Computed values

Crystal; Space group; Theory; Rigidity modulus [GPa]; Tensile modulus [GPa]
FeAl₂BO₆; Pmn2₁; r²SCAN+U; 103; 261
Rb₃NaBe₄As₄; Cm; r²SCAN+rVV10; 13.5; 33.9
selenium dioxide; Pbcm; r²SCAN+rVV10; 21; 52
K₂BaSnTe₄; I-42m; r²SCAN+rVV10; 6; 16
scheelite ErCrO₄; -; r²SCAN+U; 66; 174
RbNaCu2O4; P-1; r²SCAN+rVV10; 22; 58
Gd₂Cu₂In; P4/mbm; DFT-r2SCAN; 35; 91
SrRh₂B₂; Fddd; DFT-PBE; 58.3; 154
Tl₂HfS₃; C2/m; DFT-r2SCAN; 19; 50
GdReC₂; P6₃/mmc; DFT-r2SCAN; 146; 366
Na₄ReO₄N; I4; DFT-r2SCAN; 31.4; 77
FeGeO3(OH); P21; r²SCAN+U; 114; 283
WIrB; Pnma; DFT-PBE; 80.9; 220
Pd₂CuCd; Fm-3m; DFT-r2SCAN; 37; 103
Pb₂AlSbO₆; R3; r²SCAN+rVV10; 31; 76
VFe2Co; Fm-3m; DFT-r2SCAN; 102; 253